1. monoclinic hafnium dioxide, Sc_{Hf}-Zr_{Hf}, charge +1, spin 1, about C1 symmetry, nucleus: Hf with 7 O at 2.04 to 2.24 Å, 2.16 Å from the atom with the most spin: DD-PBE0 on HSE06 geometries Voronoi spin population of the atom -0.011 electrons
2. α-cristobalite SiO2(101) with 4.9 single silanols per nm², band of the bend of OH bonded to B and Hf (mixed with the bend of OH bonded to Hf and Si; the lower in wavenumber of 2 such; one mode per cell) at the reacting site after the step B-O-H* + HfCl4 → B-O-HfCl3* + HCl (earlier: BCl3 binds at O-H and loses Cl as HCl, then H2O replaces the grafted group's Cl with OH, releasing HCl (twice)), 1.6 nm² cell: PBEsol (remark: not checked against measurements; the product may have lower forms; rough, from few k-points) integrated IR absorption intensity per cell, summed over both in-plane polarisations 55 km/mol